Computed values

Compound	Symmetry	Case	Theory	Remark	Result
CdScInO4	R3m	(11-20) surface, film thickness 8.7 Å	LDA	doubtful: it includes the strain energy of another functional's geometry	surface energy 1.21 J/m²
MgCdTe2	I-42d	-	PBE0@PBE	-	calculated smallest direct gap 3.010 eV
Hf3Fe3PbGe2	P-62m	-	GGA-PBEsol	-	energy of formation -0.36 eV per atom
Mg4SnSiO8	F-43m	-	LDA	-	hole mass (harmonic mean over directions) 2.955 m_e; energy of mixing from Mg2SiO4 and Mg2SnO4 in the Fd-3m structure 26.84 meV/atom
Ti2SiGe	P2/m	Zn substituting for Ge, under +1.5% of biaxial strain in the (001) plane (on the ordered crystal's own axes), 1 in 6	r²SCAN	doubtful: it includes the strain energy of another functional's geometry	substitution energy 0.16 eV
Ga8Se7S	P3m1	neutral missing Se atom (site 2 of 7), vs. pure elements, 48 atoms/cell	PET-OMAD-S+D3(BJ) (machine-learned potential)	-	defect formation energy 2.65 eV
Ta5NbN6	Pmm2	substitutional O impurity at the N site (site 3 of 4), 1 out of 12	r²SCAN	-	lattice constant a 2.941 Å; lattice constant b 8.681 Å; lattice constant c 5.095 Å; mean distance from the doped site to its 6 nearest neighbours 2.253 Å; change in volume per atom 0.172 %
TaMoSSe3	P3m1	substitutional As impurity at the S site, 1 out of 4	r2SCAN+D3(BJ)	-	lattice constant a 3.355 Å; lattice constant c 12.81 Å; mean distance from the doped site to its 3 nearest neighbours 2.552 Å; change in volume per atom 0.822 %
Hf3TiN4	Pm-3m	substitutional Zr impurity at the Ti site, 1 out of 4	GGA-PBEsol	-	density of states within about 0.4 eV of the Fermi level 0.334 states/eV per atom
HfZrCN	R3m	(11-20) surface, film thickness 8.1 Å	GGA-PBE	-	work function 3.18 eV
TiSi2O6	C222	substitutional Bi impurity at the Ti site, 1 out of 4	GGA-PBE	doubtful	substitution energy 7.69 eV
TaC	-	(110) film, around 8 angstroms thick, outermost tantalum swapped out for zirconium	r²SCAN	-	calculated band gap 0.00 eV
Ti2InC MAX phase	-	(11-20) surface, film thickness 4.7 Å	GGA-PBE	-	work function 3.42 eV
In6AsSb5	P3m1	-	r²SCAN	-	lattice constant a 4.588 Å; lattice constant c 22.46 Å
CdGeAs2	-	(110) film, with a thickness of about 8 Å, orientation given in the ordered crystal's own axes	PBE+D3	-	ionization potential 4.81 eV
BP	-	sheet	GGA-PBE	-	ionization potential 5.13 eV
WMo2S4TeSe	-	sheet	rSCAN	doubtful: it includes the strain energy of another functional's geometry	energy of mixing from WMo2S4Se2 and WMo2S4Te2 as such sheets 7.597 meV/atom
Te	-	(0001) film, about 14 Å thick, with S for the outermost Te	HSE	doubtful: this k-mesh is coarse for a metal	work function 5.87 eV
HfTaNbC3	Imm2	(100) surface, film thickness 9.5 Å	r2SCAN+SOC	-	work function 3.74 eV
SnGeSb4Te8	Cm	sheet, layer number N = 1	HSE06+D3(BJ)	-	calculated band gap 0.41 eV
In2TeP	R-3m	substitutional Se impurity at the P site, 1 out of 7	r²SCAN	-	substitution energy -0.89 eV
InGaN2	Pmc2_1	(010) surface, film thickness 17.7 Å	LDA	-	electron affinity 5.07 eV
Pb6SSe3Te2	Pm	neutral Se-on-Pb antisite (site 6 of 6), supercell size: 24 atoms	GGA-PBEsol	-	mean outward shift of the defect site's first shell of neighbours -0.086 Å; largest shift of a host atom 0.413 Å
Ag2CuSn	Pmn2_1	(100) surface, film thickness 9.5 Å	GGA-PBEsol	-	density of states within about 0.2 eV of the Fermi level 0.245 states/eV per atom